transition-state theory on HSE06-D3(BJ)//r2SCAN+rVV10 predicts that the reaction MoOCl4 → MoOCl3* + Cl* (with one of the surface's O pulled off it and onto the Mo in the product's settled form) on a-HfO$_{2}$ with 6.7 F/nm² (cell footprint 1.19 nm², gas pressure set to 10 Pa) (remark: r2SCAN+rVV10 missed its lab check on sticking probabilities; a lower path may exist; an unconfirmed saddle; one patch of a glass that a learned potential made; the product can fall back, so it assumes a further step that takes 1 s; the slab has a lower form; with estimated vibrations) has a log10 of the net turnover frequency in s⁻¹ at 150 °C, neglecting competing reactions of 1.0, a log10 of the net turnover frequency in s⁻¹ at 250 °C, neglecting competing reactions of 3.2, a log10 of the net turnover frequency in s⁻¹ at 350 °C, neglecting competing reactions of 3.8 and a log10 of the net turnover frequency in s⁻¹ at 450 °C, neglecting competing reactions of 2.2.
r2SCAN+rVV10 predicts that the reaction RuCpEt(CO)2 → Ru(C5H5)Et(CO)* + CO* (RuCpEt(CO)2 = dicarbonyl(cyclopentadienyl)(ethyl)ruthenium) on pristine (100) surface of TiN (1.16 nm² periodic slab model) has a transition-state Bader charge of the reacting Ti atom of 1.86 e, a transition-state Bader charge of the reacting Ru atom of 0.50 e and a transition-state Bader charge of the reacting C atom of 0.75 e.
transition-state theory on r2SCAN+rVV10 predicts that dimethylbis(methylcyclopentadienyl)hafnium adsorbed on a full inhibitor layer of aniline (bound by aniline → C6H6N* + ½ H2; 5.4 per nm²), less one molecule per cell, on Cu(111) (clean surface) (1.48 nm² periodic slab model) (remark: not checked against measurements; with estimated vibrations) has an Arrhenius activation energy for molecular desorption (250 °C) of 0.57 eV, a log10 A (s⁻¹), molecular desorption, 250 °C of 18.4, a log10 of the rate coefficient for molecular desorption in s⁻¹ at 150 °C of 11.5 and a log10 of the rate coefficient for molecular desorption in s⁻¹ at 250 °C of 12.8.
transition-state theory on rev-vdW-DF2//r2SCAN+rVV10 predicts that the reaction O-H* + Y(MeCp)3 → O-Y(MeCp)2* + MeCpH (Y(MeCp)3 = tris(methylcyclopentadienyl)yttrium) at a full inhibitor layer of (dimethylamino)trimethylsilane (bound by SiMe3(NMe2) + H* → SiC3H9* + C2H7N; 2.8 per nm²) on amorphous SiO2 with 4.1 OH per nm² (1.45 nm² cell, gas at 10 Pa) (remark: not checked against measurements; a product has no bond to the surface, and might desorb; a spectator ligand has slipped on or left its metal; one patch of a glass that a learned potential made; other bonds change too; the slab has a lower form; with estimated vibrations) has a log10 of the net turnover frequency in s⁻¹ at 150 °C, neglecting competing reactions of -34.3, a log10 of the net turnover frequency in s⁻¹ at 250 °C, neglecting competing reactions of -28.3 and a log10 of the net turnover frequency in s⁻¹ at 350 °C, neglecting competing reactions of -24.2.
transition-state theory on r2SCAN+rVV10 gives the reaction Hf(NMe2)4 → Hf(NMe2)3* + NMe2* (Hf(NMe2)4 = tetrakis(dimethylamido)hafnium) at a full inhibitor layer of octylphosphonic acid (bound by OctPO3H2 → PC8H18O3* + ½ H2; 5.7 per nm²), less one molecule per cell, on bare Ru(0001) (1.57 nm² cell, gas at 10 Pa) (remark: not checked against measurements; a surface atom is drawn up, over an unknown barrier; from a constrained structure, not a true saddle; the reference layer relaxed to a lower form; with estimated vibrations) a log10 of the pre-exponential factor for the reaction from the adsorbed state in s⁻¹ at 250 °C of 8.6 and a log10 of the rate constant from the adsorbed state in s⁻¹ at 250 °C of -75.3.
optB88-vdW//r2SCAN+rVV10 predicts that tetrakis(dimethylamido)hafnium adsorbed on a full inhibitor layer of phenol (bound by phenol → C6H5O* + ½ H2; 2.7 per nm²), less one molecule per cell, on W(110) (clean surface) (1.48 nm² periodic slab model) (remark: not checked against measurements; its electronic state is in doubt) has a ΔE$_{ads}$ for the molecularly adsorbed state (negative = stable) of -1.15 eV.